Sn3Si2GeSe12 in P2, at 2.5 GPa; DFT-PBE; CBM effective mass: 0.68 mₑ
wurtzite AlN in P63mc, No. 186, -2.4% biaxial strain in the (10-10) plane, other dimensions held; DFT-PBEsol; CBM effective mass: 0.32 mₑ
Ba2AlTaO6 in P4/mmm; DFT-PBEsol (remark: doubtful); CBM effective mass: 0.41 mₑ
PbGe3Se4 in Pm, +3% biaxial strain in the (001) plane, other dimensions held; r²SCAN+rVV10; CBM effective mass: 0.32 mₑ
Mo2SSe3 in Pmn21, No. 31, -2.4% biaxial strain in the (001) plane; rev-vdW-DF2 (remark: doubtful); CBM effective mass: 0.49 mₑ
Ta3NbO10 in Pm, -3.6% biaxial strain in the (001) plane; DFT-PBE (remark: doubtful); CBM effective mass: 0.85 mₑ
Pb2NiWO6 in Fm-3m, No. 225, +2% uniaxial strain along [001]; DFT-PBEsol (remark: doubtful); CBM effective mass: 0.71 mₑ
BaTiO3 in I4/m, No. 87, +1% biaxial strain in the (001) plane; DFT-r2SCAN; CBM effective mass: 3.41 mₑ [experiment: unstrained BaTiO3 (phase not stated): electron mass 10 m_e (smallest effective mass, slightly oxygen-deficient)]
Ga5AlN6 in R3, No. 146, +1% uniaxial strain along [0001]; r²SCAN+D3(BJ); CBM effective mass: 0.21 mₑ
scheelite-type TlTcO4; MS2; CBM effective mass: 1.18 mₑ
SnGeSSe in Pm, No. 6, +2% biaxial strain in the (001) plane; DFT-PBEsol; CBM effective mass: 0.37 mₑ
PbMnCl2I2, 2D slab, +4.8% biaxial strain in its plane; DFT-PBEsol (remark: doubtful); CBM effective mass: 2.28 mₑ
InGaZnO4 in R3m, No. 160, -1.6% biaxial strain in the (0001) plane; RPBE; CBM effective mass: 0.20 mₑ [experiment: unstrained InGaZnO4 (amorphous): electron mass 0.34 m_e]
GeSi5N8 in Pm, No. 6, +1% uniaxial strain along [010]; DFT-r2SCAN; CBM effective mass: 0.46 mₑ
Cs2LiYF6 in Fm-3m; DFT-r2SCAN; CBM effective mass: 0.46 mₑ
In4Te2SeS in P3m1, No. 156, -1.5% biaxial strain in the (0001) plane; PBE+D3(BJ); CBM effective mass: 0.08 mₑ
ScCu2GaO4 in P-3m1, +3% biaxial strain in the (0001) plane, other dimensions held; PBEsol+U; CBM effective mass: 0.41 mₑ
2H-WS2; GFN1-xTB (tight binding) (remark: doubtful); CBM effective mass: 0.87 mₑ
La3ScO6 in R3, No. 146; DFT-r2SCAN; CBM effective mass: 0.86 mₑ
MgIn2HfO6 in P-3m1, +1.5% uniaxial strain along [11-20]; DFT-r2SCAN; CBM effective mass: 0.33 mₑ
SnGe3O8 in Immm, No. 71, -2.4% uniaxial strain along [010]; DFT-PBEsol; CBM effective mass: 0.21 mₑ
InGaN2 in P3m1; DFT-PBEsol; CBM effective mass: 0.05 mₑ
SnGeSeTe in Pmc21, No. 26; DFT (LDA) (remark: doubtful: the gap is so narrow that the bands may be inverted); CBM effective mass: 0.23 mₑ
HfZr2TiO8 in I-42m, No. 121, +1.5% uniaxial strain along [110], other dimensions held; DFT-PBEsol (remark: doubtful); CBM effective mass: 2.81 mₑ
TlPbI3 in Cmcm, No. 63, +1.5% shear strain between [001] and [100]; DFT-PBEsol; CBM effective mass: 0.35 mₑ
ScTaCl8 in P2; PBE+D3(BJ) (remark: doubtful); CBM effective mass: 2.79 mₑ
anosovite-type Ta3N5, -1.2% biaxial strain in the (001) plane; DFT (LDA); CBM effective mass: 0.36 mₑ
Pb2ZrSnO6 in P4/mmm, No. 123, at 16 GPa; DFT-PBEsol (remark: doubtful); CBM effective mass: 0.26 mₑ
low quartz (SiO2); r²SCAN+rVV10; CBM effective mass: 0.49 mₑ [experiment: SiO2 (amorphous): electron mass 0.5 m_e (film, tunnelling effective mass, thermally grown thin oxide, Fowler-Nordheim tunnelling)]
HfZrGe2O8 in I-4, No. 82; DFT-PBE; CBM effective mass: 0.85 mₑ
CsF, 2D slab; DFT-r2SCAN; CBM effective mass: 0.86 mₑ
MoO3, 2D slab, +1.5% biaxial strain in its plane; PBE+SOC (remark: doubtful: the result may have an error that comes from the set-up or the analysis); CBM effective mass: 0.80 mₑ